Simulation summary

## aluminium monotelluride (No. 160), at a pressure of 2 GPa
rev-vdW-DF2 results
remark: without LO-TO splitting
highest Γ-point phonon frequency: 443 cm^-1

## KGaSnS4 (No. 82)
LDA results
remark: without LO-TO splitting
highest Γ-point phonon frequency: 368 cm^-1

## paramontroseite VO2 (Pnma), +5.4% shear strain between [001] and [100]
PBEsol results
remark: without LO-TO splitting
highest Γ-point phonon frequency: 653 cm^-1
measured: unstrained VO2 (low-temperature phase, P21/c): highest zone-centre phonon = 710 cm⁻¹ (infrared-active, E perpendicular to a_m, infrared spectroscopy)

## TiNb5 (No. 65), at a pressure of 2.5 GPa
SevenNet-l3i5 (machine-learned potential) results
remark: without LO-TO splitting
highest Γ-point phonon frequency: 203 cm^-1

## potassium diiodoaurate(I) (No. 194)
r2SCAN results
remark: without LO-TO splitting
highest Γ-point phonon frequency: 205 cm^-1

## BiSb3Te6 (No. 160)
rVV10 results
remark: without LO-TO splitting
highest Γ-point phonon frequency: 155 cm^-1

## Li3UO4 (No. 139), +3% axial strain in the [100] direction
PBEsol results
remark: without LO-TO splitting
highest Γ-point phonon frequency: 607 cm^-1

## CuZn3Te4 (P-43m), +1% biaxial strain in the (110) plane
MACE-MPA-0 (machine-learned potential) results
remark: without LO-TO splitting
highest Γ-point phonon frequency: 162 cm^-1

## ZrSiC2 (No. 160)
PBEsol results
remark: without LO-TO splitting
highest Γ-point phonon frequency: 764 cm^-1

## Fe2Al3Ga (No. 5), under biaxial strain of +1% in the (001) plane
PBEsol results
remark: without LO-TO splitting
highest Γ-point phonon frequency: 480 cm^-1

## SrPb2Bi (No. 123), under biaxial strain of +1.6% in the (110) plane
r2SCAN results
remark: without LO-TO splitting
highest Γ-point phonon frequency: 124 cm^-1

## Ta9Sn2Pb (No. 12), under biaxial strain of -3.6% in the (100) plane
r2SCAN results
remark: without LO-TO splitting
highest Γ-point phonon frequency: 214 cm^-1

## YTa3Al8 (No. 160)
PBEsol results
remark: without LO-TO splitting
highest Γ-point phonon frequency: 527 cm^-1

## LaNiPdAs2 (No. 119)
HSE06 results
remark: without LO-TO splitting
highest Γ-point phonon frequency: 231 cm^-1

## Ag2UO4 (I4/mmm)
PBEsol results
remark: doubtful: two programs disagree under PBEsol; without LO-TO splitting
highest Γ-point phonon frequency: 717 cm^-1

## Zr5Mo (Cmmm)
PBEsol results
remark: without LO-TO splitting
highest Γ-point phonon frequency: 192 cm^-1

## Ni2In3 (No. 164), under biaxial strain of +1% in the (11-20) plane
PET-OMAD-S (machine-learned potential) results
remark: without LO-TO splitting
highest Γ-point phonon frequency: 205 cm^-1

## AgInSiSe4 (I-4)
PBEsol results
remark: without LO-TO splitting
highest Γ-point phonon frequency: 407 cm^-1

## BaHSI (No. 186)
HSE06 results
remark: without LO-TO splitting
highest Γ-point phonon frequency: 2718 cm^-1

## titanium monosilicide (No. 123), fixed TiAl cell
LDA results
remark: without LO-TO splitting
highest Γ-point phonon frequency: 281 cm^-1

## WMnMoAl (F-43m), on the lattice of WMnFeAl
r2SCAN results
remark: without LO-TO splitting
highest Γ-point phonon frequency: 417 cm^-1

## Zr3Ni (No. 123)
PBEsol results
remark: without LO-TO splitting
highest Γ-point phonon frequency: 214 cm^-1

## AuSi (No. 71), fixed CuSi cell
r2SCAN results
remark: without LO-TO splitting
highest Γ-point phonon frequency: 610 cm^-1

## LaIn2BiTe4 (P2/m), +1.2% biaxial strain in the (001) plane
BEEF-vdW results
remark: doubtful: the pseudopotential, basis or grid may have caused an error; without LO-TO splitting
highest Γ-point phonon frequency: 131 cm^-1